Calculated properties

[r2SCAN] Mg2Zn4S5N [Cm], middle pair: defect–defect interaction energy (negative if attractive) = -0.243 eV
[MS-B86bl] Ta4Ir4Al7Pb [I4/mmm], middle pair (remark: doubtful: it includes the strain energy of another functional's geometry): defect–defect interaction energy (negative if attractive) = -0.183 eV